First-principles data

hybrid DFT (HSE06) gives calcium in an interstitial position in diamond cubic Si (charge +1, spin 1/2, about C3v symmetry, nucleus: Si with 4 Si at 2.35 to 2.36 Å, 8.07 Å from the atom with the most spin, mean of 6 alike) (remark: probably depends on the cell's size; the isotropic part lacks core polarization) a ²⁹Si isotropic hyperfine coupling constant of -14.1 MHz and an anisotropic ²⁹Si hyperfine constant b (A∥ = a + 2b) of -0.17 MHz.